Simulation summary

r2SCAN+rVV10 predicts that lone iron atom on a free-standing one-layer 1T-TiS2 membrane with one missing S atom in the top face (as adsorbed, incident from above) has a QTAIM charge of Fe of 0.60 e, a Hirshfeld-partitioned spin magnetization on Fe of 2.77 Bohr magnetons, a total spin moment of the cell of 0.03 Bohr magnetons, a r_min(Fe–S) of 2.18 Å and a r_min(Fe–Ti) of 2.58 Å.